We ran r²SCAN ΔSCF on r²SCAN+rVV10 geometries on a surface Co atom (bonded to 12 Co; 2.0 Å below the surface's top heavy atom; one of 16 alike) of H-covered Co(0001) (θ = 1 ML, fcc sites) (remark: about the mean of a spin-split line) and found that its ΔE_B(Co 2p3/2) relative to the substrate line is -0.01 eV, its initial-state contribution to the Co 2p3/2 core-level shift relative to the substrate peak is 0.20 eV and its relaxation contribution to the Co 2p3/2 chemical shift with respect to the substrate peak is -0.21 eV.

We ran RPBE ΔSCF on r²SCAN+rVV10 geometries on a surface Co atom (bonded to 7 Si, and to C of the adsorbate; 0.5 Å below the adsorbate-free surface's top heavy atom) beside intact adsorbed CH2 on bare CoSi2(111), ending in a Si-Co-Si trilayer (coverage 0.91 per nm²) (remark: its lab check passed, but had no case like this) and found that its ΔE_B(Co 2p3/2) relative to the substrate line is -0.17 eV.